Simulation summary

ordered RbTl2Ta0.5Nb0.5Se4 (#111)
functional: r2SCAN meta-GGA
lowest photon energy hν with α ≥ 10 μm⁻¹: 2.700 eV
reflectivity at 589 nm: 24.32 %
index of refraction at 589 nm: 2.946
k (589 nm): 0.000
index of refraction at 193 nm: 1.351
k (193 nm): 1.696

ordered OsSi0.75Ge0.25 (#146)
functional: GW (G₀W₀@PBEsol)
lowest photon energy hν with α ≥ 10 μm⁻¹: 1.333 eV
reflectivity at 589 nm: 47.05 %
index of refraction at 589 nm: 5.031
k (589 nm): 1.279
index of refraction at 193 nm: 3.318
k (193 nm): 2.150

MgTe (Fm-3m)
functional: r2SCAN+rVV10
lowest photon energy hν with α ≥ 10 μm⁻¹: 3.017 eV
reflectivity at 589 nm: 26.27 %
index of refraction at 589 nm: 3.103
k (589 nm): 0.000
index of refraction at 193 nm: 1.744
k (193 nm): 2.742

In5P3S3 (#25)
functional: GGA-PBEsol
lowest photon energy hν with α ≥ 10 μm⁻¹: 2.296 eV
reflectivity at 589 nm: 30.25 %
index of refraction at 589 nm: 3.415
k (589 nm): 0.307
index of refraction at 193 nm: 1.454
k (193 nm): 2.288

ordered YAgZr0.5Ti0.5S4 (#12)
functional: r2SCAN meta-GGA
lowest photon energy hν with α ≥ 10 μm⁻¹: 1.807 eV
reflectivity at 589 nm: 34.80 %
index of refraction at 589 nm: 3.567
k (589 nm): 1.013
index of refraction at 193 nm: 2.168
k (193 nm): 1.465

IrAsTe (P213)
functional: SCAN0
lowest photon energy hν with α ≥ 10 μm⁻¹: 3.158 eV
reflectivity at 589 nm: 35.56 %
index of refraction at 589 nm: 3.954
k (589 nm): 0.000
index of refraction at 193 nm: 2.416
k (193 nm): 3.252

NaCuCd4In2S8 (#38)
functional: HSE06 hybrid DFT
lowest photon energy hν with α ≥ 10 μm⁻¹: 2.874 eV
reflectivity at 589 nm: 22.50 %
index of refraction at 589 nm: 2.785
k (589 nm): 0.218
index of refraction at 193 nm: 2.722
k (193 nm): 1.297

B4As3P (P-43m)
functional: GGA-PBEsol
lowest photon energy hν with α ≥ 10 μm⁻¹: 3.358 eV
reflectivity at 589 nm: 30.05 %
index of refraction at 589 nm: 3.426
k (589 nm): 0.022
index of refraction at 193 nm: 2.211
k (193 nm): 3.558

ordered Sn0.5Si0.5STe (#4)
functional: DFT-LDA
lowest photon energy hν with α ≥ 10 μm⁻¹: 1.387 eV
reflectivity at 589 nm: 33.70 %
index of refraction at 589 nm: 3.448
k (589 nm): 1.009
index of refraction at 193 nm: 1.750
k (193 nm): 1.956

BaSiS3 (#12)
functional: HSE06 hybrid DFT
lowest photon energy hν with α ≥ 10 μm⁻¹: 4.630 eV
reflectivity at 589 nm: 14.19 %
index of refraction at 589 nm: 2.209
k (589 nm): 0.000
index of refraction at 193 nm: 2.663
k (193 nm): 1.044

Hg2V2O7 (#12)
functional: HSE06 hybrid DFT
lowest photon energy hν with α ≥ 10 μm⁻¹: 3.466 eV
reflectivity at 589 nm: 15.29 %
index of refraction at 589 nm: 2.284
k (589 nm): 0.000
index of refraction at 193 nm: 2.345
k (193 nm): 1.339

ordered Ti2Pt2Al0.5In0.5Sb (#82)
functional: HSE06 hybrid DFT
lowest photon energy hν with α ≥ 10 μm⁻¹: 2.042 eV
reflectivity at 589 nm: 48.77 %
index of refraction at 589 nm: 5.550
k (589 nm): 0.657
index of refraction at 193 nm: 2.103
k (193 nm): 2.606